intermetallic BaPdGa6 (001) surface in No. 123 by r2SCAN+rVV10 → γ_surf 1.14 J/m²
copper gold tantalum telluride (CuAu2TaTe4) in No. 111, (110) slab by r2SCAN+rVV10 → γ_surf 0.60 J/m²
SrLaMgTaO6 (001) surface in No. 4 by DFT-r2SCAN → γ_surf 1.36 J/m²
NiRhBi4 in P2/m, (001) surface, no spin by DFT-r2SCAN → γ_surf 0.74 J/m²
palladium sulfide (PdS2) in No. 2, (001) slab by r2SCAN+rVV10 → γ_surf 0.21 J/m²
thorium germanide (ThGe) in No. 194, (11-28) slab by DFT-r2SCAN → γ_surf 1.32 J/m²
N3SO2F (110) surface in No. 9 by r2SCAN+rVV10 → γ_surf 0.15 J/m²
In2AsP (101) surface in No. 122 by DFT-r2SCAN → γ_surf 0.85 J/m²
barium nickel gallium oxide (BaNiGaO) in No. 129, (111) slab, spin-unpolarized by DFT-r2SCAN → γ_surf 0.96 J/m²
Sr16Ge3As2Te7 (10-3) surface in No. 1 by r2SCAN+rVV10 (remark: may be polar) → γ_surf 0.67 J/m²
RhPO4 (100) surface in No. 74 by DFT-r2SCAN (remark: may be polar) → γ_surf 1.20 J/m²
Ga20Sn5O39Te (20-1) surface in No. 8 by DFT-r2SCAN → γ_surf 0.84 J/m²
intermetallic TiTaMo4 (110) surface in No. 123 by DFT-r2SCAN → γ_surf 2.85 J/m²
TlAsS3 (301) surface in No. 71 by r2SCAN+rVV10 → γ_surf 0.26 J/m²
RePt2 in P63/mmc, (10-10) surface by DFT-r2SCAN → γ_surf 2.20 J/m²
Ga5Rh3GeO14 in R3, (10-14) surface by DFT-r2SCAN (remark: may be polar) → γ_surf 1.47 J/m²
LiSbTe2 (11-22) surface in No. 164 by r2SCAN+rVV10 → γ_surf 0.41 J/m²
Zr3O3N2 (010) surface in No. 36 by DFT-r2SCAN → γ_surf 1.34 J/m²
barium calcium germanide (Ba3Ca2Ge3) in No. 63, (010) slab by DFT-r2SCAN → γ_surf 0.49 J/m²
BaAc2GeSe2 (012) surface in No. 51 by r2SCAN+rVV10 → γ_surf 0.75 J/m²
Ag2CdO(CO3) in No. 51, (111) slab by r2SCAN+rVV10 (remark: perhaps lowered by a distortion) → γ_surf 0.66 J/m²
CsBa2AgHg2Te2Se2F2 (010) surface in No. 8 by r2SCAN+rVV10 (remark: perhaps lowered by a distortion) → γ_surf 0.75 J/m²
RbC8Te in C2/m, (001) surface by r2SCAN+rVV10 → γ_surf 0.12 J/m²
Ta2NiRh2Ir3 in P-4m2, (113) surface, no spin by DFT-r2SCAN → γ_surf 3.01 J/m²